We ran GGA-PBEsol on FeK2Se2O6 (R-3m) and found that its GH is 23.38 GPa, its VRH-averaged elastic modulus E is 61.71 GPa, its C11 is 122.6 GPa, its C12 is 48.48 GPa, its C13 is 26.40 GPa and its C33 is 82.39 GPa.
We ran PET-MAD-S 1.6 (machine-learned potential) on Au2VTa3 (P1) and found that its GH is 56.82 GPa, its VRH-averaged elastic modulus E is 153.9 GPa, its Poisson's ratio νH in the Hill approximation is 0.355, its vL (polycrystal) is 3.951 km/s, its isotropic aggregate VS is 1.876 km/s and its θD^el is 244.7 K.
We ran PET-OMat-S (machine-learned potential) on NbTa2SiC4 (P3m1) and found that its GH is 60.91 GPa, its VRH-averaged elastic modulus E is 165.3 GPa, its C11 is 289.0 GPa, its C12 is 118.2 GPa, its C13 is 157.2 GPa and its C33 is 302.9 GPa.
We ran GGA-PBEsol on TaMnSr2O6 (Fm-3m) (remark: doubtful: the cell is unstable against strain in DFT) and found that its GH is 110.3 GPa, its VRH-averaged elastic modulus E is 278.0 GPa, its C11 is 372.6 GPa, its C12 is 103.3 GPa, its C44 is 96.55 GPa and its Poisson's ratio νH in the Hill approximation is 0.260.